Ir_i in amorphous W36Si14N50, geometry-optimized from the largest cavities, site average; r2SCAN (remark: this method missed its lab check; a learned potential made the glass; other atoms move most in some hops; the glass settled further at some sites; single hops understate the barrier to diffusion); lowest single-hop migration barrier 1.23 eV; E_sol(TS) of the lowest-barrier hop, ref. bulk Ir 1.86 eV
Mg_i in amorphous TaN, geometry-optimized from the largest cavities, site average; r2SCAN (remark: this method missed its lab check; a learned potential made the glass; the glass settled further at some sites; some hops end in hardly any well; single hops understate the barrier to diffusion); lowest single-hop migration barrier 1.81 eV; E_sol(TS) of the lowest-barrier hop, ref. bulk Mg 2.11 eV
W_i in amorphous Ni60Nb40, geometry-optimized from the largest cavities, site average; r2SCAN (remark: this method missed its lab check; a learned potential made the glass; other atoms move most in some hops; single hops understate the barrier to diffusion); lowest single-hop migration barrier 1.69 eV
an extra Ag atom in amorphous TaN, relaxed from the largest voids, mean over sites; PBEsol on r2SCAN geometries (remark: the same calculation in r2SCAN missed its lab check; a learned potential made the glass; the glass settled further at some sites; single hops understate the barrier to diffusion); lowest single-hop migration barrier 2.79 eV; E_sol(TS) of the lowest-barrier hop, ref. bulk Ag 4.25 eV
Li_i in amorphous W2N, geometry-optimized from the largest cavities, site average; PBEsol on r2SCAN geometries (remark: the same calculation in r2SCAN missed its lab check; a learned potential made the glass; the glass settled further at some sites; some hops don't start from their lowest state; a lower path may be missing; single hops understate the barrier to diffusion); lowest single-hop migration barrier 1.39 eV; E_sol(TS) of the lowest-barrier hop, ref. bulk Li 0.44 eV
an extra Rh atom in amorphous Ni50Ta50, relaxed from the largest voids, mean over sites; PBEsol on r2SCAN geometries (remark: the same calculation in r2SCAN missed its lab check; a learned potential made the glass; other atoms move most in some hops; single hops understate the barrier to diffusion); lowest single-hop migration barrier 1.72 eV
Mo_i in amorphous W64B20N16, geometry-optimized from the largest cavities, site average; RPBE on r2SCAN geometries (remark: the same calculation in r2SCAN missed its lab check; a learned potential made the glass; single hops understate the barrier to diffusion); lowest single-hop migration barrier 2.29 eV; E_sol(TS) of the lowest-barrier hop, ref. bulk Mo 2.85 eV
an extra Au atom in amorphous TiN, relaxed from the largest voids, mean over sites; r2SCAN (remark: this method missed its lab check; a learned potential made the glass; other atoms move most in some hops; some hops don't start from their lowest state; the glass settled further at some sites; single hops understate the barrier to diffusion); lowest single-hop migration barrier 2.57 eV; E_sol(TS) of the lowest-barrier hop, ref. bulk Au 3.92 eV
Rh_i in amorphous Ti42C17N41, geometry-optimized from the largest cavities, site average; r2SCAN (remark: this method missed its lab check; a learned potential made the glass; single hops understate the barrier to diffusion); lowest single-hop migration barrier 1.09 eV; E_sol(TS) of the lowest-barrier hop, ref. bulk Rh 1.34 eV
Si_i in amorphous TaN, geometry-optimized from the largest cavities, site average; RPBE on r2SCAN geometries (remark: the same calculation in r2SCAN missed its lab check; a learned potential made the glass; the glass settled further at some sites; a lower path may be missing; single hops understate the barrier to diffusion); lowest single-hop migration barrier 1.55 eV; E_sol(TS) of the lowest-barrier hop, ref. bulk Si 2.23 eV
W_i in amorphous W50Si20N30, geometry-optimized from the largest cavities, site average; r2SCAN (remark: this method missed its lab check; a learned potential made the glass; the glass settled further at some sites; other atoms move most in some hops; single hops understate the barrier to diffusion); lowest single-hop migration barrier 1.74 eV; E_sol(TS) of the lowest-barrier hop, ref. bulk W 2.36 eV
Ti_i in amorphous Ta75Si25, geometry-optimized from the largest cavities, site average; r2SCAN (remark: this method missed its lab check; a learned potential made the glass; single hops understate the barrier to diffusion); lowest single-hop migration barrier 1.21 eV; E_sol(TS) of the lowest-barrier hop, ref. bulk Ti 2.28 eV
Nb_i in amorphous Ta2N, geometry-optimized from the largest cavities, site average; PBEsol on r2SCAN geometries (remark: the same calculation in r2SCAN missed its lab check; a learned potential made the glass; other atoms move most in some hops; the glass settled further at some sites; single hops understate the barrier to diffusion); lowest single-hop migration barrier 2.41 eV; E_sol(TS) of the lowest-barrier hop, ref. bulk Nb 1.95 eV
Si_i in amorphous Ta36Si14N50, geometry-optimized from the largest cavities, site average; PBEsol on r2SCAN geometries (remark: the same calculation in r2SCAN missed its lab check; a learned potential made the glass; some hops don't start from their lowest state; the glass settled further at some sites; single hops understate the barrier to diffusion); lowest single-hop migration barrier 1.16 eV; E_sol(TS) of the lowest-barrier hop, ref. bulk Si 1.38 eV
Cu_i in amorphous Ti42Si8N50, geometry-optimized from the largest cavities, site average; PBEsol on r2SCAN geometries (remark: the same calculation in r2SCAN missed its lab check; a learned potential made the glass; single hops understate the barrier to diffusion); lowest single-hop migration barrier 1.07 eV; E_sol(TS) of the lowest-barrier hop, ref. bulk Cu 1.54 eV
P_i in amorphous Ti37Al27C36, geometry-optimized from the largest cavities, site average; r2SCAN (remark: this method missed its lab check; a learned potential made the glass; single hops understate the barrier to diffusion); lowest single-hop migration barrier 1.08 eV; E_sol(TS) of the lowest-barrier hop, ref. bulk P 0.52 eV
Ru_i in amorphous Ru70Ta30, geometry-optimized from the largest cavities, site average; r2SCAN (remark: this method missed its lab check; a learned potential made the glass; other atoms move most in some hops; single hops understate the barrier to diffusion); lowest single-hop migration barrier 1.75 eV
Ir_i in amorphous WSi2, geometry-optimized from the largest cavities, site average; PBEsol on r2SCAN geometries (remark: the same calculation in r2SCAN missed its lab check; a learned potential made the glass; other atoms move most in some hops; some hops don't start from their lowest state; single hops understate the barrier to diffusion); lowest single-hop migration barrier 1.31 eV; E_sol(TS) of the lowest-barrier hop, ref. bulk Ir -0.12 eV
an extra Hf atom in amorphous Ti42C17N41, relaxed from the largest voids, mean over sites; r2SCAN (remark: this method missed its lab check; a learned potential made the glass; single hops understate the barrier to diffusion); lowest single-hop migration barrier 1.59 eV; E_sol(TS) of the lowest-barrier hop, ref. bulk Hf -0.33 eV